Within rev-vdW-DF2, the reaction CCHCHCHCHCC* → CHCHCHC* + CHCC* on Al/Cu-terminated θ-CuAl2(101) (remark: this method missed its lab check; the surface itself rearranges; the barrier may be far too high, as the path may not begin at the reactant's lowest pose) is found to have an Ea from the adsorbed reactant of 1.31 eV.

Within ωB97M-V/C-PCM//B3LYP-D4, Sn-O bond breaking by H₃PO₄(aq) in SnO₂ modeled as a SnF₃-OSn(OH)₃ cluster (extra explicit waters: 3, etchant: 1 M, path: new group binds to the metal first) (remark: this method missed its lab check; rough, as its top isn't a saddle; the metal has fewer neighbors than in many solids, so may react far more easily than its film; the metal may hold too few waters; ωB97M-V's barriers on metals are below measured ones; forms with a further bridge, which can be much lower, were left out) is found to have a maximum Gibbs energy rise from the reactants or any minimum to a later transition state at 25 °C of 78.0 kJ/mol and a base-10 logarithm of the per-bond Eyring rate in s⁻¹ at 25 °C and an etchant concentration of 1 mol L⁻¹ of -0.9.

Within DD-PBE0 on HSE06 geometries, a Fe atom occupying a Ga lattice site next to a Mg atom occupying a Ga lattice site in GaN (charge 0, spin 2, about Cs symmetry, nucleus: Ga with 4 N at 1.91 to 1.98 Å, 3.21 Å from the atom with the most spin, mean of 2 alike) (remark: the sign means little, as η is near 1) is found to have a ⁶⁹Ga quadrupole coupling constant of 12.2 MHz.

the gas-phase reaction Ru(tmm)(CO)2 + C6H5OH → RuH(OC6H5)(tmm)(CO)2 (second reactant: a molecular model of a phenolic hydroxyl; surface modeled: an oxidised carbon mask, or a resist; tmm: trimethylenemethane) was studied in transition-state theory with Eckart tunneling on ωB97M-V//ωB97X-D3(BJ) (remark: not checked against measurements; in ωB97M-V at 300 °C it's limited by the product's own Gibbs energy, so only an upper bound; a species has a lower, rearranged form; a lower saddle may exist; needs a change of spin, so may be far slower; the path was sought to a higher form of the product, so it may be slower; a species is a high-lying triplet, not what would really form), where its log10 of the singlet-channel reaction efficiency k/k_coll at 100 °C in the high-pressure limit equals -24.6, its log10 of the singlet-channel reaction efficiency k/k_coll at 200 °C in the high-pressure limit equals -20.4, its log10 of the singlet-channel reaction efficiency k/k_coll at 300 °C in the high-pressure limit equals -17.6 and its log10 of the singlet-channel reaction efficiency k/k_coll at 400 °C in the high-pressure limit equals -15.6.

a single Zr adatom at an A step (with a square microfacet) of Cu(111) was studied in transition-state theory on RPBE with r2SCAN+rVV10's prefactor (remark: the same calculation in r2SCAN+rVV10 missed its lab check on barriers; the adatom is metastable, as it's lower once it enters or rearranges the surface; the prefactor is assumed, and may be tenfold off; only a scale, as the barrier is under 3 kT), where its single-path rate of adatom descent at the step via atomic exchange at 25 °C equals 9e+11 s⁻¹, its single-path rate of adatom descent at the step via atomic exchange at 100 °C equals 1e+12 s⁻¹, its single-path rate of adatom descent at the step via atomic exchange at 250 °C equals 1.2e+12 s⁻¹ and its single-path rate of adatom descent at the step via atomic exchange at 400 °C equals 1.3e+12 s⁻¹.

A Mg atom (in C5H5Mg; bonded to 5 C, and to 3 O of the surface) of the adsorbed product of the step O-H* + MgCp2 → O-Mg(C5H5)* + CpH on hydroxylated wurtzite ZnO(10-10), with 3.0 terminal OH, 3.0 bridging OH and 3.0 H2O per nm² (coverage 0.75 per nm²) was studied in PBEsol ΔSCF on r2SCAN+rVV10 geometries (remark: its lab check passed, but had no case like this; its calibration, in a metal, may not carry over; the product may have lower forms), where its Mg 2p3/2 BE (vs. E_vac of the adsorbate-free surface, one-point calibration to experiment) equals 54.56 eV.

a vacuum-separated Hf₀.₅Zr₀.₅O₂ (111) slab containing 6 cation planes and constructed from the non-centrosymmetric orthorhombic structure (space group Pca2_1) (polar axis c, Hf and Zr in alternate planes, with 1 × (OH⁻ added on the positive face and H⁺ added on the negative face), doped with 1 Ti for Hf per 45 Å² cell, dopants in the outermost cation layer at the polarization's negative face) was studied in one-shot HSE06 on r2SCAN+rVV10 orbitals and geometries (remark: not checked against measurements), where its energy of solution of rutile TiO₂ with formation of monoclinic HfO₂ equals 0.174 eV per Ti.

an antiparallel bilayer of H-WTe2 on SnS2 in AbC AcA stacking (anion positions in capital letters, lowest plane first, strained to remove the lattice mismatch) was studied in r2SCAN+rVV10 (remark: not checked against measurements; rough, as the gap is nearly or fully closed), where its valence band edge Ev(K) relative to the vacuum above the top surface equals -4.965 eV, its proportion of the valence-band-edge state localised in layer 1 from the bottom equals 1 %, its proportion of the valence-band-edge state localised in layer 2 from the bottom equals 99 %, its conduction band edge at M with respect to the vacuum level above the slab equals -4.825 eV, its layer 1 character of the conduction-band minimum (bottom layer = 1) equals 93 % and its layer 2 character of the conduction-band minimum (bottom layer = 1) equals 7 %.

Within RPBE//rev-vdW-DF2, Si2H6 adsorbed on Si-terminated C54-TiSi2(111) precovered with 3.9 (Cp) per nm² (periodic surface cell of 1.82 square nanometres) (remark: the same calculation in rev-vdW-DF2 missed its lab check on clean surfaces; an adsorbed state may be short-lived; the layer has a lower arrangement that the search missed; the clean surface's cell may differ in width; it binds differently on the clean surface) is found to have a weakening of adsorption relative to the clean surface (positive if weaker) of 0.04 eV.

gaseous iBu (name: isobutyl radical) was studied in G0W0@ωB97X-D3(BJ)//ωB97X-D3(BJ) (remark: not checked against measurements), where its IE of occupied level 1, numbered from the top with degenerate levels merged equals 8.5 eV, its IE of occupied level 2, numbered from the top with degenerate levels merged equals 12.1 eV, its IE of occupied level 3, numbered from the top with degenerate levels merged equals 12.3 eV, its IE of occupied level 4, numbered from the top with degenerate levels merged equals 12.5 eV, its IE of occupied level 5, numbered from the top with degenerate levels merged equals 13.4 eV and its IE of occupied level 6, numbered from the top with degenerate levels merged equals 13.9 eV.

Within RPBE//rev-vdW-DF2, CH₃CH₂I(a) → CH₂CH₂I(a) + H(a) on the Ir(111) surface with a preadsorbed fluorine density of 11.6 atoms/nm² (periodic surface cell of 1.03 square nanometres) (remark: any barrier to entering the layer is left out) is found to have a TS energy vs. gas-phase reactant of 0.42 eV.

Within HSE06 hybrid DFT, the In_As point defect near the HfO₂/In-terminated InAs(001) heterointerface (1.1 Å into the InAs from interface 2, the lower cation-terminated (001) face of InAs against HfO2, at a site bonded to 4 In) (remark: one site in one model; one charge is only metastable; includes a wider rearrangement of the stack; not converged with the cell's size; this method missed its lab check; includes rebonding) is found to have an ET,vert(+3→+2) − EV(InAs) of 0.80 eV, a structural relaxation energy after vertical charging, q = +3 to q = +2 of 0.90 eV and a mass-weighted structural difference between the equilibrium geometries in charge states +3 and +2 of 22.7 amu^½ Å.

Within rev-vdW-DF2, BH₂Cl(ads) → BH₂(ads) + Cl(ads) on the Rh(100) surface is found to have a boron-chlorine distance in the activated complex (bond being broken) of 2.29 angstrom, a magnitude of the TS imaginary frequency with the slab atoms held fixed of 173 cm⁻¹, a net Bader charge on the adsorbate in the activated complex of -0.21 e and a ΔZPE‡ (forward) of -0.02 eV.

TaN (P-62m) (ε-phase structure, in shear on (01-10) along [0001], other stresses relaxed) was studied in r2SCAN meta-GGA, where its d(Ta–N) of the most stretched bond at shear strain γ = 0% equals 2.164 angstrom, its d(Ta–N) of the most stretched bond at shear strain γ = 1.4% equals 2.179 angstrom, its d(Ta–N) of the most stretched bond at shear strain γ = 3.5% equals 2.202 angstrom, its d(Ta–N) of the most stretched bond at shear strain γ = 7% equals 2.244 angstrom, its d(Ta–N) of the most stretched bond at shear strain γ = 10.5% equals 2.291 angstrom and its d(Ta–N) of the most stretched bond at shear strain γ = 14% equals 2.343 angstrom.

Ti on Hf's site next to Y on Hf's site in monoclinic HfO2 (P21/c) (charge -1, atom: Y with 7 O at 2.16 to 2.35 Å, part of the defect) was studied in PBEsol ΔSCF on r2SCAN geometries (remark: such values missed their lab check, which had only other elements), where its Y 3d binding energy minus that of yttrium substituting for hafnium in charge state -1 equals 0.18 eV.

The ligand transfer F* + SiBr4 → Br* + SiFBr3, which hands Br to a top Zr atom (originally bonded to 5 F and 3 O) on fluorine-terminated m-ZrO₂(-111) with a F surface density of 18.0 nm⁻² (in-plane supercell area: 1.33 nm2) was studied in r2SCAN+rVV10 (remark: not checked against measurements; the starting site has a lower form; the surface is metastable, as it has a lower form), where its ΔE_ads before reaction (negative if bound) equals -0.51 eV, its reaction energy from the separated reactants to the adsorbed products, before desorption equals -0.19 eV and its ΔE (separated reactants → separated products, most stable surface structure found) equals -0.13 eV.

CH₃C(CH₂)OH* → CH₃C(CH)OH* + H* on Al/Ru-terminated RuAl(110) was studied in rev-vdW-DF2 (remark: not checked against measurements), where its energy of reaction with all species adsorbed separately equals -0.41 eV.

An In atom (bonded to 5 O at 2.04 to 2.16 Å) in amorphous In₂O₃ (a-In₂O₃) (quenched, defect-free, sample ID 5) was studied in LAK on r2SCAN geometries (remark: such values missed their lab check, which had only other elements; a learned potential made the glass), where its ¹¹⁵In NMR quadrupolar coupling parameter C_Q equals 100 MHz.

A C atom (in C13H17HfO; bonded to 3 H and O) of reacted Hf(MeCp)2Me(OMe) (split into C13H17HfO (on Mo and O) and CH3 (on Mo)) on half-monolayer (2×1) phase of O in triply coordinated sites on Mo(110) (areal coverage of 0.55 per square nanometer) was studied in r2SCAN ΔSCF on r2SCAN+rVV10 geometries (remark: its lab check passed, but had no case like this; other products may be lower), where its BE(C 1s) relative to the Fermi edge with single-line experimental calibration equals 286.18 eV.

Within HSE06 ΔSCF on r2SCAN+rVV10 geometries, a Br atom (bonded to Ti; one of 4 alike) of intact adsorbed TiBr4 on trimethylsilylated α-cristobalite SiO₂(101) (2.4 OSiMe3/nm², 2.4 OH/nm²) (areal coverage of 0.61 per square nanometer) (remark: not checked against measurements; one of several forms of this termination) is found to have a chemical shift ΔEb of the bromine 3d5/2 binding energy relative to bromine bonded to titanium in TiBr₄ vapour of -1.93 eV.

Within optB88-vdW//rev-vdW-DF2, SiCl₄ adsorbed at 5.7 CO nm⁻² precoverage on the Ni-terminated δ-Ni₂Si(100) surface (axes b<a<c) (periodic surface cell of 1.05 square nanometres) (remark: the same calculation in rev-vdW-DF2 missed its lab check on clean surfaces) is found to have a chemisorption or physisorption energy (negative if bound) of -0.69 eV.

A Rh atom occupying a Nb lattice site in NbN (P-6m2, no. 187) (element-rich limits at μi = μi(pure element) or where a vacancy formation energy reaches zero, other compounds neglected) was studied in RPBE on r2SCAN geometries (remark: not checked against measurements), where its solution energy of Rh under Nb-rich conditions, relative to bulk Rh equals 3.48 eV and its solution energy of Rh under N-rich conditions, relative to bulk Rh equals 1.57 eV.

A La atom occupying a Zr lattice site next to H at an interstitial site in HfZrO₄ (Pc, no. 7) (polar orthorhombic phase, Hf and Zr in alternate (001) planes, charge +1, spin 1/2, about C1 symmetry, nucleus: Zr with 7 O at 2.02 to 2.27 Å, 2.12 Å from the atom with the most spin) was studied in PBEsol on HSE06 geometries (remark: a lower, rearranged state exists; the isotropic part lacks core polarization), where its axial hyperfine parameter b of ⁹¹Zr (defined by A∥ = a + 2b) equals -0.92 MHz.

A C atom (in C5HF6O2; bonded to 3 F and C; one of 2 alike) of reacted hexafluoroacetylacetone (enol) (split into C5HF6O2 (on Mg) and H (on O)) on clean MgO(100) (areal coverage of 0.71 per square nanometer) was studied in r2SCAN on r2SCAN+rVV10 geometries (remark: other products may be lower; less sure, as electrons probably drifted into a level that the hole pulls down), where its Bader charge on C in the core-hole state, including the charge of the hole equals 0.90 e and its increase in the adsorbate's Bader electron population with the core hole (an overestimate of the charge transfer) equals 0.17.

Within harmonic transition-state theory on rev-vdW-DF2, the surface reaction SiH₃Cl_ad → SiH₂Cl_ad + H_ad on Si-terminated Mo₃Si(110) in the presence of 17.0 coadsorbed O per nm² (periodic surface cell of 1.35 square nanometres) (remark: this method missed its lab check on clean surfaces' barriers; the layer has a lower arrangement that the search missed; the surface itself rearranges; counts from the reactant's rearranged layer; the top may be too high, as its layer is in a higher form than the reactant's; the search may have missed a lower arrangement of the layer; may include a further rebuilding of the surface; only an estimate, as no saddle converged) is found to have a log10 of the reactive sticking coefficient at 300 °C, neglecting site blocking by the layer of -38.9.

Within PBE0-D3(BJ)/SMD//B3LYP-D4, the Si–F cleavage reaction of Si(OH)₃-F with OH⁻ in water (1 explicit waters beyond the reactants, c(etchant) = 1 mol/L, associative) (remark: this method missed its lab check; with so few waters the barrier may be far off) is found to have a maximum Gibbs energy rise from the reactants or any minimum to a later transition state at 25 °C of 48.4 kJ/mol and a base-10 logarithm of the per-bond Eyring rate in s⁻¹ at 25 °C and an etchant concentration of 1 mol L⁻¹ of 4.3.

Within r2SCAN meta-GGA, an In atom (bonded to 6 O; 3.54 Å from the defect) (the higher in shift of 2 such) at an O vacancy with one H 2.1 Å away (charge -1; as H on metal; the missing O was bonded to 1 In and 3 Zn; the metals nearest to the vacant site are Zn at 1.6 Å, Zn at 1.9 Å, In at 2.0 Å, Zn at 2.7 Å and Zn at 3.3 Å) in amorphous In-Ga-Zn-O (In:Ga:Zn = 3:1:1) (remark: not checked against measurements; a learned potential made the glass; it may ionize in a larger cell; metals trap two of the electrons, and in HSE06 such forms are almost never as stable as charge +1; without the cell's charged background, about 0.2 eV higher per unit of positive charge; with the core hole its sign may differ) is found to have an initial-state indium 1s core-electron binding energy minus its mean value in the film without defects of 0.08 eV and an initial-state In 1s core-level binding energy shift relative to the same atom in the defect-free structure of -0.13 eV.

a shorted capacitor of wurtzite ZnO (0001) between C-ended TiC(111) electrodes (8 cation planes thick, rock-salt TiC strained to fit the film, abrupt single-domain model) was studied in LDA on r2SCAN+rVV10 geometries (remark: the same calculation in HSE06 missed its lab check; the electrode is strained by up to 5.7%; an electrode reconstructed; sensitive to the k-mesh; a band edge is near the Fermi level in r2SCAN+rVV10, so carriers may spill into the film), where its Schottky barrier for electrons ΦBn (P away from the contact) equals -1.29 eV, its φBn at the interface where P points from the film into the electrode equals -0.50 eV, its Schottky barrier for holes ΦBp (P away from the contact) equals 2.05 eV and its p-type SBH (polarization into the interface) equals 1.25 eV.

Within r2SCAN meta-GGA, an O atom (bonded to 2 In, 1 Ga and 1 Zn; 3.23 Å from the defect) at an O vacancy with one H 3.2 Å away (charge -1; as H on metal; the missing O was bonded to 1 In, 1 Ga and 2 Zn; the metals nearest to the vacant site are Ga at 1.5 Å, In at 1.9 Å, Zn at 2.2 Å, In at 3.0 Å and In at 3.6 Å) in amorphous In-Ga-Zn-O (In:Ga:Zn = 2:1:2) (remark: not checked against measurements; a learned potential made the glass; metals trap two of the electrons, and in HSE06 such forms are almost never as stable as charge +1; without the cell's charged background, about 0.2 eV higher per unit of positive charge; with the core hole its sign may differ) is found to have an initial-state oxygen 1s core-electron binding energy minus its mean value in the film without defects of 0.06 eV and an initial-state O 1s core-level binding energy shift relative to the same atom in the defect-free structure of -0.32 eV.

Within collision-limit rate theory on ωB97M-V//ωB97X-D3(BJ), the gas-phase protolysis Rh(acac)(cod) + HN(CH3)2 → Rh(N(CH3)2)(cod) + Hacac (Hacac: acetylacetone (enol), acac: acetylacetonate, cod: 1,5-cyclooctadiene) (remark: this method missed its lab check on rates; no saddle was found, and the real rate may be far lower) is found to have a log10 of an upper bound on the high-pressure-limit rate coefficient in cm³ molecule⁻¹ s⁻¹ at 100 °C of -30.8, a log10 of an upper bound on the high-pressure-limit rate coefficient in cm³ molecule⁻¹ s⁻¹ at 200 °C of -26.0, a log10 of an upper bound on the high-pressure-limit rate coefficient in cm³ molecule⁻¹ s⁻¹ at 300 °C of -22.8 and a log10 of an upper bound on the high-pressure-limit rate coefficient in cm³ molecule⁻¹ s⁻¹ at 400 °C of -20.6.

An O atom (neighbours Ga at 1.98 Å (which has 5 O), In at 2.14 Å (5 O), In at 2.18 Å (6 O), In at 2.27 Å (6 O)) in amorphous In-Ga mixed oxide with a molar In-to-Ga ratio of 2:1 (defect-free, melt-quenched sample 8, broadened by 1 eV, energy scale aligned to the experimental peak of ZnO) was studied in r2SCAN with half a core hole (remark: such values missed their lab check; a learned potential made the glass), where its O K-edge XANES onset energy at σ = 0.25 Mb equals 531.75 eV, its O K-edge XAS centroid (528–548 eV) equals 538.76 eV, its photon energy of the 1st of 4 absorption maxima at the oxygen K edge equals 533.4 eV, its photon energy of O K-edge absorption peak 2 of 4 equals 537.3 eV, its position of the 3rd of 4 oxygen K-edge X-ray absorption peaks equals 540.2 eV and its photon energy of the 4th of 4 absorption maxima at the oxygen K edge equals 546.8 eV.

Mg replacing Ni at a (011) twin boundary in NiSi (MnP-type) (solute coverage of 1.51 nm⁻²) was studied in DFT (PBEsol) (remark: not checked against measurements), where its segregation energy from the same sort of site in bulk NiSi (negative if bound) at the most stable site equals -0.79 eV.